Compound; Space group; Case; Method; Remark; Result
amorphous phase of In-Ga-Zn-O with 2:1:3 cation stoichiometry; -; O atom (neighbours Ga at 1.89 Å (which has 4 O), Zn at 1.95 Å (5 O), Zn at 1.96 Å (4 O), In at 2.18 Å (6 O)), defect-free, quenched sample 4, 1 eV broadening, energy scale calibrated to ZnO's measured peak; r2SCAN with a full core hole; "such values missed their lab check; a learned potential made the glass"; "onset of the O K-edge absorption (where the cross-section reaches 0.25 Mb) 532.61 eV; centroid of the O K-edge absorption (over 528 to 548 eV) 538.96 eV; peak energy of the O K-edge absorption (1st of 2 peaks) 534.8 eV; peak energy of the O K-edge absorption (2nd of 2 peaks) 537.3 eV"
monoclinic HfO2; P21/c; F on O's site next to Nb on Hf's site, charge -1, spin 1/2, on the O site with 3 Hf at a mean 2.08 Å, about C1 symmetry, nucleus: Hf with 7 O at 2.01 to 2.29 Å, 4.01 Å from the atom with the most spin; HSE06; "hardly checked against measurements for such a metal; this charge is never the stable one; the isotropic part lacks core polarization"; "isotropic ¹⁷⁷Hf hyperfine coupling a 6.31 MHz; axial ¹⁷⁷Hf hyperfine coupling b (A∥ = a + 2b) 0.20 MHz"
3C-SiC; #216; gold on the silicon site (AuSi), 3C polytype, charge -1, spin 1, about C3v symmetry, nucleus: Si with 4 C at 1.83 to 1.89 Å, 3.16 Å from the atom with the most spin, mean of 3 alike; HSE06; "the ground state is unsure; the isotropic part lacks core polarization"; "principal ²⁹Si hyperfine value (smallest in size) 8.32 MHz; principal ²⁹Si hyperfine value (middle in size) 8.47 MHz; principal ²⁹Si hyperfine value (largest in size) 8.96 MHz"
low quartz (SiO2); -; arsenic–gallium complex (AsSi–GaSi), in its lowest form at each charge; HSE06; "the supercell may bias an open shell's anisotropy; not checked against measurements"; "change in formation energy at a hydrostatic volume change of -1.5% (charge +1, Fermi level at the valence band top) 4 meV; change in formation energy at a hydrostatic volume change of +1.5% (charge +1, Fermi level at the valence band top) 3 meV; change in formation energy at -2% biaxial strain in the (001) plane (charge +1, Fermi level at the valence band top) -30 meV; change in formation energy at +2% biaxial strain in the (001) plane (charge +1, Fermi level at the valence band top) 40 meV; change in formation energy at -1% strain under uniaxial stress along [100] in the most favourable orientation (charge +1, Fermi level at the valence band top) -24 meV; change in formation energy at +1% strain under uniaxial stress along [100] in the most favourable orientation (charge +1, Fermi level at the valence band top) 4 meV"
As vacancy complexed with 2 H near the Al2O3/As-terminated In0.5Ga0.5As(001) heterointerface; -; 1.1 Å into the In0.5Ga0.5As from interface 1, the upper As-terminated (001) face of In0.5Ga0.5As against Al2O3; r2SCAN; "one site in one model; this method missed its lab check"; "Ga-H bond length (charge state +1) 1.585 Å; harmonic Ga-H stretch wavenumber (charge state +1) 1777 cm-1; anharmonic Ga-H stretch wavenumber (charge state +1) 1704 cm-1; harmonic Ga-D stretch wavenumber (charge state +1) 1266 cm-1; anharmonic Ga-D stretch wavenumber (charge state +1) 1229 cm-1"
Si0.5Ge0.5 grown pseudomorphically on Si(001); -; "Ge atom (bonded to 4 Si at 2.38 to 2.40 Å; 3.9 Å from the defect's centre; 0.7 Å into the Si0.5Ge0.5 from the interface) at a Si vacancy (charge 0; 2.0 Å into the Si from the interface) in a stack"; r2SCAN ΔSCF on HSE06 geometries; "atoms' shifts narrowly missed their lab check; one small model of the interface"; core-level Ge 2p binding-energy shift (relative to the same atom without the defect) -0.12 eV
diffusion of Ga along the Σ11 (113)[1-10] symmetric tilt GB in fcc Ir; -; -; PBEsol; the same calculation in r2SCAN missed its lab check; segregation energy from its most stable site in bulk Ir (negative if bound) -0.36 eV
cleavage of one Al–N(CH3)2 bond in adsorbed Al(N(CH3)2)3 to give Al(N(CH3)2)2* + N(CH3)2* on the Al-terminated RuAl(100) slab precovered by 16.1 O atoms per nm²; -; 1.61 nm² cell; r2SCAN+rVV10//rev-vdW-DF2; "the same calculation in rev-vdW-DF2 missed its lab check on clean surfaces' barriers; the surface itself rearranges; counts from the reactant's rearranged layer; the top may be too high, as its layer is in a higher form than the reactant's; may include a further rebuilding of the surface; only an estimate, as no saddle converged"; energy of the transition state less that on the clean surface, both relative to the gas 0.29 eV
barium- and niobium-codoped HfO2, space group Pbcn (No. 60), cation-site fractions 3.12% Ba and 6.25% Nb; -; stress-free, one quasi-random Hf29Nb2BaO64 cell; r2SCAN+rVV10; -; "effective coordination number of O 2.8; mean bond length of O 2.076 Å"
CdF2 surface with (111) orientation; -; reaction CdH* + F* → Cd vacancy + CdHF(g) at a top Cd atom (originally bonded to 7 F), 1.50 nm² cell; r2SCAN+rVV10; "not checked against measurements; a state may be metastable"; desorption energy of the etch product 3.25 eV
amorphous phase of In-Ga-Zn-O with 1:2:1 cation stoichiometry; -; "Ga atom (neighbours O at 1.82, 1.88 and 1.94 Å; H at 1.60 Å; nearest metal Zn at 3.15 Å; 1.6 Å from the defect) at an O vacancy holding one H (charge +1; as H on metal; the missing O was bonded to 1 In, 1 Ga and 1 Zn; nearest metals Ga at 1.8 Å, Zn at 2.3 Å, In at 2.6 Å, Ga at 3.2 Å and Zn at 3.3 Å)"; HSE06 ΔSCF on r2SCAN geometries; "not checked against measurements; a learned potential made the glass; without the cell's charged background, about 0.2 eV higher per unit of positive charge"; core-level Ga 2p binding-energy shift (relative to its element's mean in the defect-free film) 0.21 eV
a-HfO2/ML-WSe2; -; "Hf atom (bonded to 1 H at 1.87 Å and 6 O at 2.03 to 2.51 Å; bonded to the added H; 2.7 Å into the amorphous HfO2 from the interface) at interstitial H (charge -1; 1.2 Å into the amorphous HfO2 from the interface) in a stack"; HSE06 on HSE06+D3(BJ) geometries; one small model of the interface; intrinsic-atomic-orbital (IAO) charge of Hf (ground state) 1.40 e
HBr on Si-terminated tetragonal MoSi2(112) in the presence of preadsorbed bromine (6.5 × 10¹⁴ atoms/cm²); -; 1.24 nm² cell; RPBE//rev-vdW-DF2; "the same calculation in rev-vdW-DF2 missed its lab check on clean surfaces; the surface itself rearranges; the layer has a lower arrangement that the search missed"; "adsorption energy (negative if bound) 0.05 eV; change in adsorption energy from the clean surface (positive if weaker) 0.03 eV"
amorphous phase of In-Ga-Zn-O with 2:1:1 cation stoichiometry; -; "Ga atom (neighbours O at 1.80, 1.85, 1.89 and 1.93 Å; nearest metal In at 2.92 Å; 1.67 Å from the defect) at an O vacancy (charge +2; the missing O was bonded to 1 In and 2 Ga; nearest metals Ga at 1.7 Å, Ga at 2.2 Å, In at 2.3 Å, Zn at 3.1 Å and In at 3.3 Å)"; r2SCAN; "such values missed their lab check; a learned potential made the glass; includes a lasting rearrangement of the glass; the sign means little, as η is near 1"; "quadrupole coupling C_Q of ⁷¹Ga -20.7 MHz; field-gradient asymmetry η 0.96"
the aqueous cleavage of the Si-O bond of SiH2(OSiH3)-OSiH3 (a cluster model of hydrogen silsesquioxane) by F⁻; -; 3 further explicit waters, etchant at 1 mol/L, associative path; ωB97M-V/SMD//B3LYP-D4; this method missed its lab check; "Gibbs energy of the reactant complex relative to the separated reactants (25 °C) 25.4 kJ/mol; Gibbs energy of the intermediate relative to the separated reactants (adduct, 25 °C) 22.7 kJ/mol; Gibbs energy of the product complex relative to the separated reactants (25 °C) 32.9 kJ/mol"
Zn2SnO4 (P4122) with Ce on 3.12% of the Zn sites (7.7×10²⁰ cm⁻³); -; periodic array of neutral dopants, site beside 4 O, at the undoped r2SCAN lattice, no spin-orbit coupling; r2SCAN; "not checked against measurements; the relaxation didn't fully converge; one dopant per cell can't show mixed charge states"; number of free electrons per dopant 1
isolated rhenium adatom on an unsupported 2H-MoS2 monolayer; -; -; r2SCAN+rVV10; -; most stable charge with Fermi level in mid gap 0.00 e
transition state of the gas-phase ligand exchange Ir(Me-amd)(CO)2 + Si2H6 → IrH(CO)2 + CH3NC(CH3)N(CH3)SiH2SiH3; -; "singlet path, step 2 of 2; Me-amd: N,N'-dimethylacetamidinate"; ωB97X-D3(BJ); -; "Si-N distance (bond that the reaction forms) 2.07 Å; Si-N Mayer bond order (bond that the reaction forms) 0.50"
V-substituted 3C-SiC (F-43m) at a doping level of 1.5×10²¹ atoms/cm³ (3.12% of Si lattice positions); -; periodic array of neutral dopants, at the undoped r2SCAN lattice, site symmetry -42m, no spin-orbit coupling; TASK on r2SCAN geometries; "not checked against measurements; another form is close in energy, and other methods may prefer it"; "mean energy of the majority-spin V d level in the conduction band (above the valence band edge) 3.24 eV; bottom of the majority-spin V d level in the conduction band (above the valence band edge) 2.52 eV; top of the majority-spin V d level in the conduction band (above the valence band edge) 4.38 eV; filling of the majority-spin V d level in the conduction band 0.0 %; share on V of the majority-spin V d level in the conduction band 50 %"
ordered Hf0.5Zr0.5O2; #7; tantalum on the hafnium site (TaHf), polar orthorhombic phase, Hf and Zr in alternate (001) planes, charge -2, spin 1/2, about C1 symmetry, nucleus: Hf with 7 O at 2.06 to 2.44 Å, 3.13 Å from the atom with the most spin; r2SCAN on HSE06 geometries; "hardly checked against measurements for such a metal; this charge is never the stable one; the isotropic part lacks core polarization"; "isotropic ¹⁷⁷Hf hyperfine coupling a 22.9 MHz; axial ¹⁷⁷Hf hyperfine coupling b (A∥ = a + 2b) 3.75 MHz"
the intermediate in the aqueous cleavage of the Sn-O bond of Sn(OH)3-OSn(OH)3 (a cluster model of SnO2) by H3PO4; -; "3 further explicit waters, etchant at 1 mol/L, a path on which the metal first binds the new group; at this point: with the bond whole and a new group other than water on the metal"; ωB97M-V/SMD//B3LYP-D4; -; "Sn-O Wiberg bond order (bond to the leaving group) 0.39; intrinsic atomic orbital charge on the central Sn 1.96 e; intrinsic atomic orbital charge on the leaving O -0.85 e"
Ru diffusion along the coincidence interface of Cu(111) with Ta-terminated WC-type TaN(0001); -; matched at 4:3 surface cells, rotated by 30°, TaN strained by -0.6% and -0.6%; r2SCAN; "this method missed its lab check; an idealized interface; may depend on the cell's width"; "activation energy including any defect formation (along [-101]) 1.75 eV; activation energy including any defect formation (along [1-21]) 1.75 eV; activation energy in the easiest direction minus the bulk's -0.64 eV; activation energy in the easiest direction minus the bulk's, plus the segregation energy -1.69 eV"
pristine (10-10) face of AlN; -; ordered monolayer of the carboxylic acid C12H25NO2 (R-COOH → RCOO* + H*, R = 11-aminoundecyl, H* on a surface anion), 2.59 molecules per nm², 2 per cell; rev-vdW-DF2; not checked against measurements; "reaction energy per molecule (from the uncoated surface and the gas, negative if favourable) -5.38 eV; reaction energy per area (from the uncoated surface and the gas, negative if favourable) -13.9 eV/nm²"
bilayer of WSiGeN4 (N-Si-N-W-N-Ge-N from the bottom) on WSi2N4 in AbBcBbA BcCaCcB stacking; -; sites lettered from the bottom, anions in capitals, strained to a common lattice; r2SCAN+rVV10; not checked against measurements; "interlayer spacing between the facing atomic planes 2.999 Å; electrostatic potential step (vacuum above minus below) -410.3 mV; interlayer shear mode of rigid layers 15.3 cm-1; interlayer breathing mode of rigid layers 27.3 cm-1; electron transfer from the lower layer to the upper -2.90 ×10¹² cm⁻²"
an α-In2Se3-type monolayer of Al2O3; -; relaxed from a polar start, fourfold metal below and sixfold above; r2SCAN+rVV10; "not checked against measurements; another form is lower than the polar one"; "thickness between its outer atomic planes 4.23 Å; height of the middle anion above the metals' mean 0.203 Å; out-of-plane 2D polarization (positive upward) -36.89 pC/m; electrostatic potential step (vacuum above minus below) -4.166 V"
transition state of the gas-phase protolysis Ir(EtCp)(CO)2 + HCOOH → Ir(HCOO)(CO)2 + EtCpH; -; "singlet path; EtCpH: 1-ethylcyclopentadiene"; ωB97X-D3(BJ); -; "H-C distance (forming bond) 1.45 Å; H-C Mayer bond order (forming bond) 0.42"
near-interface H interstitial in the o-HfO2(100)/a-SiO2 stack; -; 0.9 Å into the amorphous SiO2 from interface 1, bonded to 1 O at charge +1, bonded to 1 Si at charge -1; HSE06; "one site in one model; the H stays a proton, with its electrons on the stack's own atoms; this method missed its lab check"; isotropic Hf-177 hyperfine coupling of the atom with the most spin (charge state 0) 152.8 MHz
V_O–H pair near the Al2O3/GaN(0001) heterointerface; -; 4.8 Å into the amorphous Al2O3 from interface 1, the Ga face, (0001), of GaN against Al2O3; r2SCAN; "one site in one model; one charge is only metastable; the glass itself may hold the carrier; includes a wider rearrangement of the stack; the same calculation in HSE06 missed its lab check"; "transition level above valence band of GaN (+1/-1) 2.95 eV; transition level above valence band of GaN (0/-1) 2.59 eV"
C out-diffusion at Al-terminated Al3Ta(110); -; 1.4 C atoms/nm², from its most stable site 2.15 to 5 Å deep to that up to 2.15 Å deep; r2SCAN+rVV10 on rescaled rev-vdW-DF2 geometries; "not checked against measurements; a whole plane shifted sideways, so it may depend on the slab's size; a lower route may have been missed"; overall barrier (without zero-point energy) 2.32 eV
fivefold site of GaF3(01-12); -; ligand transfer F* + Al(C2H5)3 → C2H5* + AlF(C2H5)2, which hands C2H5 to a top Ga atom (originally bonded to 5 F), 2.01 nm² cell; r2SCAN+rVV10; not checked against measurements; "energy of the most strongly bound state found (relative to the separated reactants) -3.46 eV; reaction energy (from the most strongly bound state found to the separated products) 2.83 eV"
WO3 with an amorphous structure; -; reaction W-O + HBr → W-Br + H-O of one molecule with one W-O bond, at one 2.02 Å bond picked for a low transition state, with the attacked W bonded to 5 O, and the leaving O to 2 W at an angle of 145° to the bond, in the product; r2SCAN+rVV10; "a learned potential made the glass; other bonds change too; its cells are open ones, with large voids; the molecule splits at another bond first; the attacked bond doesn't fully break"; "Bader charge of the attacked W 2.90 e; Bader charge of the leaving O -1.25 e; Bader charge of the molecule's Br -0.40 e; Bader charge of the transferred H 0.68 e"
amorphous In-Zn oxide (In:Zn = 1:2); -; "In atom (bonded to 6 O; 3.56 Å from the defect) at an O vacancy (charge +2; the missing O was bonded to 4 Zn; nearest metals Zn at 2.0 Å, Zn at 2.1 Å, Zn at 2.3 Å, Zn at 2.5 Å and Zn at 3.5 Å)"; r2SCAN; "such values missed their lab check, which had only other elements; a learned potential made the glass; includes a lasting rearrangement of the glass"; "quadrupole coupling C_Q of ¹¹⁵In -221 MHz; field-gradient asymmetry η 0.89"